Calculated properties

vdW-DF2 gives In3GaAl4Sb7As (space group Pm) an energy of mixing ΔE_mix (reference states: In₃GaAl₄Sb₈ and In₃GaAl₄As₈, both in space group Pm) of 2.171 meV atom⁻¹.